Simulation summary

Task: estimate the MACE-MPA-0 (machine-learned potential) result for monoclinic Co10FeMn3 (Pm).
Answer: average volume per atom 11 Å3/atom

Q: What does r2SCAN give for a neutral O vacancy (V_O) in a sheet of AtLaO (24-atom supercell, referenced to the pure elements)?
A: The formation enthalpy is 7.0 eV.

Q: What does PET-OMat-S+D3(BJ) (machine-learned potential) give for monoclinic S6Se4Sn5 (C2/m)?
A: The average volume per atom is 24 Å3/atom.

Task: estimate the PBEsol result for a neutral Si vacancy (V_Si) in hexagonal CMo2Si (P-6m2) (36-atom supercell).
Answer: density of states N(E) averaged over approximately EF ± 0.4 eV 0.557 states/eV per atom

Q: What does HSE12s give for the (10-10) hexagonal Co3GeY2 surface (P6_3/mmc) (9.0 Å thick film) (remark: doubtful: the cells may be in different spin or electronic states, so their differences needn't come from the stated change)?
A: The maximum local spin moment is 2.191 μ_B.

Q: What does HSE06 give for S-site Cl (Cl_S) in monoclinic LiSSeTl (C2) (1/10 substitution) (remark: doubtful: the cell may not be fully relaxed)?
A: The calculated largest energy gap near the Fermi level is 1.668 eV.

Q: What does MN15 give for In-site Fe (Fe_In) (site 4 of 4) in orthorhombic In6NP5 (Pmm2) (1/12 substitution) (remark: doubtful: the moment doesn't fit the electron count, so bands are partly filled on this k-mesh)?
A: The calculated ε(lowest unoccupied) − ε(highest occupied) is 0.000 eV, the total magnetization of the cell is 4.5 μ_B and the maximum local spin moment is 3.650 μ_B.

Q: What does HSE03 give for the (001) tetragonal CuTa surface (P4/nmm) (15.1 Å thick film)?
A: The electron work function is 5.2 eV.

Task: estimate the PET-OMAD-S (machine-learned potential) result for the (010) monoclinic BCuSSe surface (Cc) (7.2 Å thick film).
Answer: surface formation energy 0.4 J m-2

Task: estimate the PBEsol result for the (11-20) hexagonal AsAuCa surface (P6_3mc) (6.6 Å thick film).
Answer: ionisation energy 4.5 eV

Task: estimate the r2SCAN result for Al-site Pd (Pd_Al) in cubic AlCoMn2 (F-43m) (1/8 substitution) (remark: doubtful: the moment doesn't fit the electron count, so bands are partly filled on this k-mesh).
Answer: total magnetization of the cell 61.65 μ_B and maximum local spin moment 3.551 μ_B

Task: estimate the r2SCAN result for hexagonal Ag2Pd3Y3 (P6_3/mcm).
Answer: lattice parameter a 8.412 Å and lattice constant c 5.616 Å

Task: estimate the PBEsol result for a neutral Fr vacancy (V_Fr) in trigonal F6Fr2Ru (P-3m1) (27-atom supercell, referenced to the pure elements) (remark: doubtful: the cell isn't fully relaxed).
Answer: formation enthalpy 3.5 eV

Task: estimate the HSE06 result for NbRuAu (Cmcm) (remark: doubtful: it includes the strain energy of another functional's geometry).
Answer: E_form -0.2 eV/atom

Task: estimate the HSE06 result for the (110) surface of TaRhCoZn (F-43m) (6.4 Å film).
Answer: magnetic moment per atom 0.2 μ_B/atom

Task: estimate the HSEsol result for the (010) monoclinic Au2Sn2Sr surface (P2_1/m) (9.2 Å thick film).
Answer: density of states N(E) averaged over approximately EF ± 0.2 eV 0.414 states/eV per atom

Task: estimate the HISS result for Sn2GeSi (I-42d).
Answer: calculated electronic band gap 0.9 eV

Task: estimate the HSE06 result for Sb substituting for P in AgZnPO4 (I-4) (1 in 5).
Answer: calculated largest energy gap near the Fermi level 3.083 eV and calculated ε(lowest unoccupied) − ε(highest occupied) 3.083 eV

Q: What does HSE06 give for the (101) tetragonal SnVW surface (I4/mmm) (12.5 Å thick film)?
A: The calculated electronic band gap is 0.0 eV.

Task: estimate the r2SCAN result for the (010) monoclinic Mn3O6Re surface (P2_1/c) (5.2 Å thick film) (remark: not the ground state; doubtful: the result may have an error that comes from the set-up or the analysis).
Answer: maximum local spin moment 4.104 μ_B

Q: What does HSE06+BSE give for the (001) surface of Rb2PdH2 (I4/mmm) (6.3 Å film)?
A: The Eb^exc of the direct-exciton ground state is 0.848 eV and the lowest bright exciton energy is 0.886 eV.

Q: What does PBEsol give for Pd-site Zn (Zn_Pd) in cubic Ni4PdV (F-43m) (1/4 substitution)?
A: The density of states N(E) averaged over approximately EF ± 0.4 eV is 1.029 states/eV per atom.

Task: estimate the r2SCAN result for tetragonal Ba3In4La (P4/mmm).
Answer: average volume per atom 37 Å3/atom

Task: estimate the r2SCAN result for orthorhombic Ga2Mg3Pd3 (Cmcm).
Answer: average volume per atom 17 Å3/atom